formula	symmetry	theory	result
YRhIr2B	P4/mmm, tetragonal	r2SCAN	unscreened plasma energy of free electrons 3.91 eV; lowest plasmon 14.04 eV; sunlight absorbed by an opaque piece 49 %; daylight through a 10 nm film 21 %; width of hyperbolic range 0.00 eV; mean interband ε2 from 800 to 2500 nm 18
HfRuAl5	P4/mmm, tetragonal	r2SCAN	unscreened plasma energy of free electrons 5.19 eV; least unscreened plasma energy over polarisations 4.80 eV; lowest plasmon 17.21 eV; sunlight absorbed by an opaque piece 45 %; daylight through a 10 nm film 26 %; width of hyperbolic range 0.00 eV
Zr2PdGa3	P63/mmc	r2SCAN	unscreened plasma energy of free electrons 3.36 eV; least unscreened plasma energy over polarisations 2.93 eV; lowest plasmon 16.25 eV; sunlight absorbed by an opaque piece 45 %; daylight through a 10 nm film 24 %; width of hyperbolic range 0.00 eV
YMg4Rh5	P4/mmm, tetragonal	r2SCAN	unscreened plasma energy of free electrons 5.76 eV; least unscreened plasma energy over polarisations 4.82 eV; lowest plasmon 14.09 eV; plasmonic quality −ε1/ε2 at 633 nm 0.47; sunlight absorbed by an opaque piece 35 %; daylight through a 10 nm film 34 %
Zr2Pd3Pt4	C2/m, monoclinic	r2SCAN	unscreened plasma energy of free electrons 3.25 eV; least unscreened plasma energy over polarisations 2.90 eV; lowest plasmon 21.22 eV; sunlight absorbed by an opaque piece 42 %; daylight through a 10 nm film 18 %; width of hyperbolic range 0.00 eV
ZrTi2Co2	Cmc21, orthorhombic	r2SCAN	unscreened plasma energy of free electrons 2.32 eV; least unscreened plasma energy over polarisations 1.90 eV; lowest plasmon 15.87 eV; sunlight absorbed by an opaque piece 43 %; daylight through a 10 nm film 17 %; width of hyperbolic range 0.00 eV
Co5Zn3	Cmmm, orthorhombic	r2SCAN	unscreened plasma energy of free electrons 5.44 eV; least unscreened plasma energy over polarisations 4.95 eV; lowest plasmon 14.63 eV; plasmonic quality −ε1/ε2 at 633 nm 0.50; sunlight absorbed by an opaque piece 32 %; daylight through a 10 nm film 25 %
BaSrPd4	F-43m, cubic	r2SCAN	unscreened plasma energy of free electrons 2.38 eV; lowest plasmon 7.92 eV; sunlight absorbed by an opaque piece 49 %; daylight through a 10 nm film 22 %; mean interband ε2 from 800 to 2500 nm 21